Calculated properties

At the DFT (LDA) level, BaSrRu2O6 (space group P6_3/mmc, hexagonal) (remark: doubtful: it includes the strain energy of another functional's geometry) shows an enthalpy of mixing ΔH_mix from the P63/mmc end members BaRuO3 and SrRuO3 of -2.715 meV atom⁻¹.